| Crystal | Symmetry | Method | Shortest distance from Mo to its first shell of neighbours [Å] | Longest distance from Mo to its first shell of neighbours [Å] |
|---|---|---|---|---|
| Mo3Mn3IrPt | No. 6 | LDA | 2.454 | 2.884 |